{"formula": "interstitial H in amorphous In-Ga-Zn oxide (In:Ga:Zn = 1:3:6)", "case": "mean over samples, Fermi level at the conduction band minimum, against ½H2", "xc": "DFT-r2SCAN", "remark": "a learned potential made the glass; the activation energy is too high, to judge by measurements", "E_f + E_m (lowest formation energy, long-range migration barrier), q = +1 [eV]": 0.23}
{"formula": "amorphous oxide with a metal composition of In:Ga:Zn = 2:1:1", "case": "In atom (bonded to 6 O; 2.61 Å from the defect) at interstitial H (charge -1; as a hydroxyl; nearest metals In at 2.6 Å, In at 2.6 Å, Ga at 2.6 Å, In at 3.0 Å and In at 3.1 Å)", "xc": "LAK on r2SCAN geometries", "remark": "such values missed their lab check, which had only other elements; a learned potential made the glass; it may ionize in a larger cell; metals trap two of the electrons, and in HSE06 such forms are almost never as stable as charge +1; includes a lasting rearrangement of the glass", "¹¹⁵In nuclear quadrupole coupling constant (C_Q) [MHz]": 193}
{"formula": "substitutional fluorine at the O site in the 180° polarization domain wall lying on (100) in Pca2_1 HfO2", "case": "with the tetragonal pattern reversed and the polar layers in register, charge +1, defect at (0.25, 0.75, 0.25) of the non-polar parent's cell, 3-fold O site, one defect per 51 Å² of wall", "xc": "r2SCAN on r2SCAN+rVV10 geometries", "remark": "not checked against measurements; the wall slides freely from some places; uncorrected for its images' field, which can attract the wall", "binding energy of the defect to the domain wall, positive for attraction [eV]": 0.308}
{"formula": "elementary step CH2C(CH)N* → CH2C(C)N* + H* on Si-terminated MoSi2(10-11) (hexagonal phase)", "xc": "harmonic transition-state theory on rev-vdW-DF2", "remark": "this method missed its lab check on barriers; the surface itself rearranges; the barrier may be far too high, as the path may not begin at the reactant's lowest pose", "log10 k_fwd (s⁻¹) at 200 °C": 4.5, "log10 k_fwd (s⁻¹) at 300 °C": 6.0, "log10 k_fwd (s⁻¹) at 400 °C": 7.1, "base-10 logarithm of the per-site reverse rate constant in s⁻¹ at 300 °C and unit coverages": 7.6}